{"compound": "Sr3H5F", "space_group": "Cmcm", "method": "r2SCAN + spin-orbit coupling", "valence spin splitting [meV]": 0.00, "valence spin splitting coefficient α [eV Å]": 0.00, "conduction spin splitting [meV]": 0.00, "conduction spin splitting coefficient α [eV Å]": 0.00}
{"compound": "Rb4HgBi2", "space_group": "R-3m", "method": "r2SCAN + spin-orbit coupling", "valence spin splitting [meV]": 0.00, "valence spin splitting coefficient α [eV Å]": 0.00, "conduction spin splitting [meV]": 0.00, "conduction spin splitting coefficient α [eV Å]": 0.00}
{"compound": "RaScAtO6", "space_group": "P312", "method": "r2SCAN + spin-orbit coupling", "valence spin splitting [meV]": 12, "valence spin splitting coefficient α [eV Å]": 0.15, "conduction spin splitting [meV]": 0.00}
{"compound": "monoclinic Cd2P3I", "space_group": "C2/c", "method": "r2SCAN + spin-orbit coupling", "valence spin splitting [meV]": 0.00, "valence spin splitting coefficient α [eV Å]": 0.00, "conduction spin splitting [meV]": 0.00, "conduction spin splitting coefficient α [eV Å]": 0.00}
{"compound": "orthorhombic RbCd2F5", "space_group": "Immm", "method": "r2SCAN + spin-orbit coupling", "valence spin splitting [meV]": 0.00, "valence spin splitting coefficient α [eV Å]": 0.00, "conduction spin splitting [meV]": 0.00, "conduction spin splitting coefficient α [eV Å]": 0.00}
{"compound": "tetragonal Rb2KAsO4", "space_group": "I-42m", "method": "r2SCAN + spin-orbit coupling", "valence spin splitting [meV]": 0.00, "conduction spin splitting [meV]": 0.00}
{"compound": "rhombohedral YHBr2", "space_group": "R3m", "method": "r2SCAN + spin-orbit coupling", "valence spin splitting [meV]": 0.00, "conduction spin splitting [meV]": 1}
{"compound": "NH4HS2O7", "space_group": "P21/c", "method": "r2SCAN + spin-orbit coupling", "valence spin splitting [meV]": 0.00, "valence spin splitting coefficient α [eV Å]": 0.00, "conduction spin splitting [meV]": 0.00, "conduction spin splitting coefficient α [eV Å]": 0.00}
{"compound": "tetragonal C12H10CdN2O4", "space_group": "I4122", "method": "r2SCAN + spin-orbit coupling", "valence spin splitting [meV]": 0.00, "conduction spin splitting [meV]": 0.00}
{"compound": "monoclinic C12H8Br2GeN2", "space_group": "C2/c", "method": "r2SCAN + spin-orbit coupling", "valence spin splitting [meV]": 0.00, "valence spin splitting coefficient α [eV Å]": 0.00, "conduction spin splitting [meV]": 0.00, "conduction spin splitting coefficient α [eV Å]": 0.00}
{"compound": "orthorhombic BaIn2O4", "space_group": "Pnma", "method": "r2SCAN + spin-orbit coupling", "valence spin splitting [meV]": 0.00, "valence spin splitting coefficient α [eV Å]": 0.00, "conduction spin splitting [meV]": 0.00, "conduction spin splitting coefficient α [eV Å]": 0.00}
{"compound": "Rb2NaRh3F12", "space_group": "R-3m", "method": "r2SCAN + spin-orbit coupling", "valence spin splitting [meV]": 0.00, "valence spin splitting coefficient α [eV Å]": 0.00, "conduction spin splitting [meV]": 0.00, "conduction spin splitting coefficient α [eV Å]": 0.00}
{"compound": "monoclinic K2PbHgI4", "space_group": "C2/m", "method": "r2SCAN + spin-orbit coupling", "valence spin splitting [meV]": 0.00, "valence spin splitting coefficient α [eV Å]": 0.00, "conduction spin splitting [meV]": 0.00, "conduction spin splitting coefficient α [eV Å]": 0.00}
{"compound": "cubic Mg31ZnO32", "space_group": "Pm-3m", "method": "r2SCAN + spin-orbit coupling", "valence spin splitting [meV]": 0.00, "valence spin splitting coefficient α [eV Å]": 0.00, "conduction spin splitting [meV]": 0.00, "conduction spin splitting coefficient α [eV Å]": 0.00}
{"compound": "hexagonal Y3(SeO3)4F", "space_group": "P63", "method": "r2SCAN + spin-orbit coupling", "valence spin splitting [meV]": 6, "conduction spin splitting [meV]": 6, "conduction spin splitting coefficient α [eV Å]": 0.09}
{"compound": "orthorhombic Na3B5O9·H2O", "space_group": "Pca21", "method": "r2SCAN + spin-orbit coupling", "valence spin splitting [meV]": 0.00, "conduction spin splitting [meV]": 0.00}
{"compound": "trigonal Ge3SiO8", "space_group": "P3221", "method": "r2SCAN + spin-orbit coupling", "valence spin splitting [meV]": 0.00, "conduction spin splitting [meV]": 0.00}
{"compound": "monoclinic C7H9N3S", "space_group": "P21/c", "method": "r2SCAN + spin-orbit coupling", "valence spin splitting [meV]": 0.00, "valence spin splitting coefficient α [eV Å]": 0.00, "conduction spin splitting [meV]": 0.00, "conduction spin splitting coefficient α [eV Å]": 0.00}
{"compound": "Rb2Sr2TeO6", "space_group": "C2/m", "method": "r2SCAN + spin-orbit coupling", "valence spin splitting [meV]": 0.00, "valence spin splitting coefficient α [eV Å]": 0.00, "conduction spin splitting [meV]": 0.00, "conduction spin splitting coefficient α [eV Å]": 0.00}
{"compound": "CaSc2S4", "space_group": "Cmcm", "method": "r2SCAN + spin-orbit coupling", "valence spin splitting [meV]": 0.00, "valence spin splitting coefficient α [eV Å]": 0.00, "conduction spin splitting [meV]": 0.00, "conduction spin splitting coefficient α [eV Å]": 0.00}
{"compound": "orthorhombic KTl", "space_group": "Cmce", "method": "r2SCAN + spin-orbit coupling", "valence spin splitting [meV]": 0.00, "valence spin splitting coefficient α [eV Å]": 0.00, "conduction spin splitting [meV]": 0.00, "conduction spin splitting coefficient α [eV Å]": 0.00}
{"compound": "orthorhombic Pb2HfS4", "space_group": "Pbam", "method": "r2SCAN + spin-orbit coupling", "valence spin splitting [meV]": 0.00, "valence spin splitting coefficient α [eV Å]": 0.00, "conduction spin splitting [meV]": 0.00, "conduction spin splitting coefficient α [eV Å]": 0.00}
{"compound": "BaAuScSe3", "space_group": "Cmcm", "method": "r2SCAN + spin-orbit coupling", "valence spin splitting [meV]": 0.00, "valence spin splitting coefficient α [eV Å]": 0.00, "conduction spin splitting [meV]": 0.00, "conduction spin splitting coefficient α [eV Å]": 0.00}
{"compound": "trigonal SrZnSnF6", "space_group": "P312", "method": "r2SCAN + spin-orbit coupling", "valence spin splitting [meV]": 1, "conduction spin splitting [meV]": 0.00, "conduction spin splitting coefficient α [eV Å]": 0.07}
{"compound": "tetragonal TlY(AsO4)2", "space_group": "I-4m2", "method": "r2SCAN + spin-orbit coupling", "valence spin splitting [meV]": 0.00, "conduction spin splitting [meV]": 0.00}
{"compound": "tetragonal KLi2AsO4", "space_group": "I-42m", "method": "r2SCAN + spin-orbit coupling", "valence spin splitting [meV]": 0.00, "conduction spin splitting [meV]": 0.00}
{"compound": "Cs2Pb2TeSe2", "space_group": "C2/m", "method": "r2SCAN + spin-orbit coupling", "valence spin splitting [meV]": 0.00, "valence spin splitting coefficient α [eV Å]": 0.00, "conduction spin splitting [meV]": 0.00, "conduction spin splitting coefficient α [eV Å]": 0.00}
{"compound": "trigonal W2MoSe2S4", "space_group": "P3m1", "method": "r2SCAN + spin-orbit coupling", "valence spin splitting [meV]": 0.00, "conduction spin splitting [meV]": 4}
{"compound": "monoclinic Na2BiIO6", "space_group": "P21/c", "method": "r2SCAN + spin-orbit coupling", "valence spin splitting [meV]": 0.00, "valence spin splitting coefficient α [eV Å]": 0.00, "conduction spin splitting [meV]": 0.00, "conduction spin splitting coefficient α [eV Å]": 0.00}
{"compound": "monoclinic Ba2GeSe2S2", "space_group": "P21/m", "method": "r2SCAN + spin-orbit coupling", "valence spin splitting [meV]": 0.00, "valence spin splitting coefficient α [eV Å]": 0.00, "conduction spin splitting [meV]": 0.00, "conduction spin splitting coefficient α [eV Å]": 0.00}
{"compound": "monoclinic LaBS3O12", "space_group": "C2/c", "method": "r2SCAN + spin-orbit coupling", "valence spin splitting [meV]": 0.00, "valence spin splitting coefficient α [eV Å]": 0.00, "conduction spin splitting [meV]": 0.00, "conduction spin splitting coefficient α [eV Å]": 0.00}
{"compound": "trigonal W2MoSe6", "space_group": "P3m1", "method": "r2SCAN + spin-orbit coupling", "valence spin splitting [meV]": 0.00, "conduction spin splitting [meV]": 21}